Calculations on a substitutional Si impurity at the Al site paired with a substitutional Si impurity at the Al site (Si_Al–Si_Al) in corundum (alumina) (charge +1, spin 1/2, about C1 symmetry, nucleus: O with 1 Si at 1.70 Å and 2 Al at 1.85 to 1.96 Å, 2.45 Å from the atom with the most spin) with HSE06 (remark: this charge is never the stable one) yield an isotropic ¹⁷O hyperfine coupling a of -112 MHz, an axial ¹⁷O hyperfine coupling b (A∥ = a + 2b) of -9.92 MHz, a net spin on the atom (in its Voronoi cell) of 0.085 electrons, a net s spin on the atom (in its PAW sphere) of 0.012 electrons and a net p spin on the atom (in its PAW sphere) of 0.044 electrons. With r2SCAN on HSE06 geometries, we obtain for a substitutional Ti impurity at the Hf site paired with a substitutional Y impurity at the Hf site (Ti_Hf–Y_Hf) in monoclinic hafnium oxide (P2_1/c, #14) (charge 0, spin 1/2, about C1 symmetry, nucleus: O with 1 Ti at 1.87 Å, 1 Hf at 2.13 Å and 1 Y at 2.46 Å, 2.26 Å from the atom with the most spin) (remark: a lower, rearranged state exists; in a test radical the isotropic part was over 25% off the all-electron value) an isotropic ¹⁷O hyperfine coupling a of -49.9 MHz and an axial ¹⁷O hyperfine coupling b (A∥ = a + 2b) of -44.2 MHz. Calculations on a substitutional Ga impurity at the Zr site paired with a substitutional Ta impurity at the Zr site (Ga_Zr–Ta_Zr) in m-zirconia (charge -1, spin 1/2, about C1 symmetry, nucleus: O with 1 Ta at 2.03 Å and 2 Zr at 2.09 to 2.12 Å, 2.03 Å from the atom with the most spin) with PBEsol on HSE06 geometries yield an isotropic ¹⁷O hyperfine coupling a of 3.66 MHz, an axial ¹⁷O hyperfine coupling b (A∥ = a + 2b) of -3.27 MHz, a quadrupole coupling eQVzz/h of ¹⁷O of 2.17 MHz and a net spin on the atom (in its Voronoi cell) of 0.043 electrons. Calculations on a substitutional S impurity at the O site (S_O) in HZO (Pc, #7) (polar orthorhombic phase, Hf and Zr in alternate (001) planes, charge +1, spin 1/2, on the O site with 2 Hf and 1 Zr at a mean 2.11 Å, about C1 symmetry, nucleus: O with 2 Hf at 2.07 to 2.20 Å and 1 Zr at 2.17 Å, 2.6 Å from the atom with the most spin) with HSE06 (remark: this charge is never the stable one) yield an isotropic ¹⁷O hyperfine coupling a of -23.5 MHz, an axial ¹⁷O hyperfine coupling b (A∥ = a + 2b) of -16.3 MHz, a net spin on the atom (in its Voronoi cell) of 0.097 electrons, a net s spin on the atom (in its PAW sphere) of 0.003 electrons and a net p spin on the atom (in its PAW sphere) of 0.084 electrons. Calculations on a substitutional S impurity at the O site paired with a substitutional Sn impurity at the Si site (S_O–Sn_Si) in low quartz (silica) (charge +3, spin 1/2, about C1 symmetry, nucleus: O with 1 S at 1.55 Å and 1 Si at 1.74 Å, 1.55 Å from the atom with the most spin) with HSE06 yield an isotropic ¹⁷O hyperfine coupling a of -20.1 MHz, an axial ¹⁷O hyperfine coupling b (A∥ = a + 2b) of -26.8 MHz, a quadrupole coupling eQVzz/h of ¹⁷O of -8.50 MHz, a field-gradient asymmetry η of 0.23, a net spin on the atom (in its Voronoi cell) of 0.145 electrons and a net s spin on the atom (in its PAW sphere) of 0.003 electrons. With PBEsol on HSE06 geometries, we obtain for a substitutional In impurity at the Ga site paired with a Ga monovacancy (In_Ga–V_Ga) in beta-gallium oxide (C2/m, #12) (charge -1, spin 1, on the Ga site with 4 O at a mean 1.84 Å and the Ga site with 6 O at a mean 2.00 Å, about Cs symmetry, nucleus: O with 2 Ga at 1.98 Å, with the most spin) an isotropic ¹⁷O hyperfine coupling a of -13.3 MHz, an axial ¹⁷O hyperfine coupling b (A∥ = a + 2b) of -54.1 MHz, a quadrupole coupling eQVzz/h of ¹⁷O of -10.5 MHz and a net spin on the atom (in its Voronoi cell) of 0.750 electrons.